DFT results

crystal	space group	theory	calculated band-gap energy [eV]
ScGa<sub>3</sub>O<sub>6</sub>	Cm, No. 8	hybrid DFT (HSE06)	4.6
InGaF4	Cc	DD-r²SCANH with spin-orbit coupling	4.0
strontium cyanamide	Pa-3, No. 205	hybrid DFT (HSE06)	5.7
WZnB	Cmcm, No. 63	DFT (r2SCAN)	0.0